DFT results

| formula | case | functional | remark | result |
|---|---|---|---|---|
| a-Si₂N₂O with mixed termination (1.7 NH₂ + 3.4 OH + 3.4 NH per nm²) | reaction O-H* + SiCl4 → O-SiCl3* + HCl, 1.18 nm² periodic slab model | HSE06-D3(BJ)//r2SCAN+rVV10 | r2SCAN+rVV10 missed its lab check on barriers; its edge-sharing tetrahedra may be unusually reactive; one patch of a glass that a learned potential made; the slab has a lower form | activation energy from the adsorbed state 0.50 eV; apparent barrier (transition state vs. separated reactants) -0.06 eV |
| otherwise H-covered 4H-SiC(0001̄) | reaction SiH3CH3(g) → SiH2CH3* + H* (dissociative adsorption) at two neighbouring top atoms (bare C and bare C), 0.98 nm² simulation cell | r2SCAN+rVV10 | this method missed its lab check on barriers; a spin crossing wasn't calculated; its electronic state is in doubt | activation barrier relative to the adsorbed state 0.35 eV; apparent activation energy (TS relative to the separated reactants) 0.03 eV; activation energy for the back reaction 4.31 eV; energetic span of the reaction path (largest rise from any state to a later one) 0.35 eV |
| bare W(110) surface | reaction ZrCp(NMe2)3 → Zr(C5H5)(NMe2)2* + NMe2* (ZrCp(NMe2)3 = (cyclopentadienyl)tris(dimethylamido)zirconium), 1.13 nm² periodic slab model | RPBE//r2SCAN+rVV10 | r2SCAN+rVV10 missed its lab check on barriers; crowded by its periodic images; the adsorbed molecule has a nearly broken bond | activation energy from the adsorbed state 1.10 eV |
| hydroxylated monoclinic HfO2(-111), with 2.3 terminal OH and 2.3 bridging OH per nm² | reaction OH* + aniline → NHPh* + H2O, 1.31 nm² cell | r2SCAN+rVV10 | this method missed its lab check on barriers; a lower path may exist; an unconfirmed saddle | activation energy from the adsorbed state 1.17 eV; apparent barrier (transition state vs. separated reactants) -0.52 eV |
| a-SiO₂ surface with an areal OH density of 4.1 × 10¹⁴ cm⁻² | reaction O-H* + AlMe3 → O-AlMe2* + CH4 (first ligand exchange), computational cell spanning 1.45 nm^2 | HSE06-D3(BJ)//r2SCAN+rVV10 with a ωB97M-V cluster correction | r2SCAN+rVV10 missed its lab check on barriers; one patch of a glass that a learned potential made | energy barrier relative to the adsorbed reactants 0.31 eV; ΔE‡ relative to separated reactants -0.80 eV; back-reaction barrier from the surface-bound products 1.78 eV |
| bare TiN(100) surface | reaction H2 → H* + H* (with one H going to the surface's N), 1.16 nm² periodic slab model | rev-vdW-DF2//r2SCAN+rVV10 | r2SCAN+rVV10 missed its lab check on barriers | activation energy from the adsorbed state 0.89 eV; apparent barrier (transition state vs. separated reactants) 0.77 eV |
| amorphous Al₂O₃ film surface with an areal OH density of 7.2/nm² | reaction O-H* + Ru(EtCp)(NC4H4) → O-Ru(EtCp)* + pyrrole (Ru(EtCp)(NC4H4) = (ethylcyclopentadienyl)(pyrrolyl)ruthenium), 1.11 nm² periodic slab model | r2SCAN+rVV10 | this method missed its lab check on barriers; a lower path may exist; one patch of a glass that a learned potential made; the slab has a lower form | activation energy from the adsorbed state 1.81 eV; apparent barrier (transition state vs. separated reactants) -0.16 eV |
| bare Mo(110) surface | reaction pyrrole → NC4H4* + H* (by N-H scission), 1.12 nm² periodic slab model | rev-vdW-DF2//r2SCAN+rVV10 | r2SCAN+rVV10 missed its lab check on barriers | activation energy from the adsorbed state 0.90 eV; apparent barrier (transition state vs. separated reactants) -1.35 eV |
| β-Si₃N₄(0001) terminated with 6.0 NH₂ and 6.0 NH groups per nm² | reaction N-H* + N-SiHCl2* → (N)2SiHCl* + HCl (later ligand exchange; following N-H* + SiHCl3 → N-SiHCl2* + HCl; the grafted Si is bonded to one NH of the surface), 1.50 nm² simulation cell | ωB97M-V//r2SCAN+rVV10 | r2SCAN+rVV10 missed its lab check on barriers; a higher saddle may lie on the way; the saddle covers only a later part of the step | ΔE‡ 1.48 eV; reverse barrier height with respect to the products in their adsorbed state 0.38 eV; overall reaction barrier, maximum energy rise from any state to a subsequent state, including product desorption 1.86 eV |
| Si(111) with one H on each top Si atom | etch step H2O2(g) → H2O (near the surface, with no covalent bond to it) + O (on a further Si and a further H), with the surface's Si-H parted (the first reaction of H2O2 near the Si-H end group's bond of (*Si)3SiH), in-plane supercell area: 1.15 nm2 | RPBE//r2SCAN+rVV10 | r2SCAN+rVV10 missed its lab check on barriers; another bond may react more easily | activation barrier relative to the adsorbed state 0.74 eV; energy of the transition state relative to the isolated reactants 0.83 eV; energy barrier for the back reaction 4.76 eV; effective barrier, defined as the largest rise from any state to a later state 0.83 eV |
| clean Si(001)-2x1 with its in-plane lattice constant changed by −3.0% | reaction Sb (second layer) + Si (top layer) → Sb (top layer) + Si (second layer) (direct exchange between the top two layers; the two bonded atoms swap places directly, with no adatom or vacancy to help), 2.22 nm² simulation cell | rev-vdW-DF2//r2SCAN+rVV10 | not checked against measurements | ΔE‡ 0.35 eV; activation energy for the back reaction 1.60 eV; energetic span of the reaction path (largest rise from any state to a later one) 0.40 eV |
| ZrSiO₄ glass | reaction Zr-O + H2O → Zr-OH + H-O of one molecule with one Zr-O bond, attack at Zr with 8 O nearest neighbors, breaking a typical 1.99 Å bond to O, which has 1 Si and 1 Zr as neighbors and a bond angle of 160° | r2SCAN+rVV10 | barely checked against measurements; a learned potential made the glass; other bonds change too; probably about 0.2 eV too low, to judge by coupled cluster on molecules; the search is unsure in glasses with a metal; includes the molecule's move from another atom, where it may react more easily; the attacked bond doesn't fully break; a higher saddle may lie on the way | activation energy E_a from the lowest-energy pre-reaction state at the bond 2.50 eV |
| Si(001) 2×1 surface without co-adsorbates | reaction Cl* + H* → HCl(g) (recombinative desorption) at the two atoms of one dimer (Ge-Cl and Ge-H), 2.36 nm² simulation cell | rev-vdW-DF2//r2SCAN+rVV10 | r2SCAN+rVV10 missed its lab check on barriers | ΔE‡ 1.43 eV; reverse barrier height with respect to the products in their adsorbed state 0.07 eV; overall reaction barrier, maximum energy rise from any state to a subsequent state, including product desorption 1.66 eV |
| bare Cu(111) | reaction C2H5O* + H2O → EtOH + OH* at a full inhibitor layer of ethanol (bound by EtOH → C2H5O* + ½ H2; 4.7 per nm²), 1.48 nm² cell | RPBE//r2SCAN+rVV10 | r2SCAN+rVV10 missed its lab check on layers' densities and losses; includes a rearrangement of the surface | activation energy from the adsorbed state 0.13 eV |
| clean GaP (110) facet | reaction Mg(C5H5)2(g) → MgC5H5* + C5H5* (dissociative adsorption; MgC5H5 goes to the Ga atom and C5H5 to the P atom) at two top atoms that surface each other across a trough (bare Ga and bare P), 1.25 nm² simulation cell | rev-vdW-DF2//r2SCAN+rVV10 | r2SCAN+rVV10 missed its lab check on barriers; the saddle covers only part of the step | activation barrier relative to the adsorbed state 0.96 eV; apparent activation energy (TS relative to the separated reactants) 0.01 eV; reverse barrier (from the adsorbed state) 0.28 eV; energetic span of the reaction path (largest rise from any state to a later one) 0.96 eV |
| clean Si(001)-(2×1) with a subsurface As atom under the reaction site | reaction BH3(g) → BH2* + H* (dissociative adsorption) at the two atoms of one dimer (bare Si and bare Si), 2.36 nm² simulation cell | RPBE//r2SCAN+rVV10 | r2SCAN+rVV10 missed its lab check on barriers | activation barrier relative to the adsorbed state 0.11 eV; apparent activation energy (TS relative to the separated reactants) -1.34 eV; activation energy for the back reaction 0.08 eV |